DFT results

| Compound | Space group | System | Functional | Remark | Result |
|---|---|---|---|---|---|
| the reaction SiHF3* → SiF3* + H* on Si-terminated TaSi2(10-12) | - | - | harmonic transition-state theory on optB88-vdW//rev-vdW-DF2 | the same calculation in rev-vdW-DF2 missed its lab check on barriers; no saddle, as the path falls straight to the products | log10 of the forward rate constant in s⁻¹ (200 °C) 11.1; log10 of the forward rate constant in s⁻¹ (300 °C) 11.2; log10 of the forward rate constant in s⁻¹ (400 °C) 11.3; log10 of the backward rate constant in s⁻¹ (300 °C, per site at unit coverages) 6.9; log10 of the reaction probability per collision from the gas (300 °C) -1.5 |
| m-HfO2 | - | bromine in an interstitial position (Br(i)), in the lowest-energy configuration along its migration path | DFT-PBEsol | a rival form or path lies close; not checked against measurements | relaxation volume (charge +1, Fermi level at the valence band top) 24.1 Å³; relaxation volume (charge +1, Fermi level at the conduction band bottom) 25.6 Å³ |
| gas-phase reaction MoO2HCl → MoO2 + HCl | - | - | r2SCAN-D4//PBE0-D3(BJ) | not checked against measurements; the saddle lies below the separated products; the products need a change of spin | activation enthalpy at 298 K (one step) 263.8 kJ/mol |
| tetragonal P42/nmc ZrO2 co-doped with Ta on 12.5% of cation sites and N on 6.25% of anion sites | - | no applied stress, one SQS realization with cell contents Zr28Ta4O60N4 | r2SCAN+rVV10 | - | mean Born effective charge of Ta 6.04 e; mean Born effective charge of Zr 5.48 e; mean Born effective charge of O -2.74 e; mean Born effective charge of N -3.21 e |
| Si_Ga point defect in suspended monolayer GaSe | - | - | r2SCAN+rVV10 | a lower bound, as the guest's own compounds aren't counted; not checked against measurements | formation energy when neutral (Ga-rich, with Si from diamond-structure Si) 2.12 eV; formation energy when neutral (Se-rich, with Si from diamond-structure Si) 0.86 eV |
| underdense amorphous InGaZnO4 of density 5.53 g/cm³ | - | O atom (bonded to 2 In, 1 Ga and 1 Zn at 1.84 to 2.65 Å), quenched sample no. 6, free of defects | DFT-r2SCAN | such values missed their lab check; a learned potential made the glass | quadrupole coupling C_Q of ¹⁷O 2.07 MHz; field-gradient asymmetry η 0.59 |
| Mo3Si | Pm-3n | phosphorus in an interstitial position (P(i)) | DFT-r2SCAN | a host atom left its site as it relaxed | relaxation volume (216-site supercell) 21.4 Å³; distance from the defect atom to the nearest Si atom 1.99 Å; Bader charge of the P defect atom -1.51 e |
| Cu | Fm-3m | interstitial hydrogen diffusion, excl. tunneling effects | r2SCAN + harmonic transition-state theory | this method missed its lab check on activation energies | ratio of deuterium's diffusivity to hydrogen's (100 °C) 1.19; ratio of deuterium's diffusivity to hydrogen's (400 °C) 0.87; ratio of deuterium's diffusivity to hydrogen's (800 °C) 0.78 |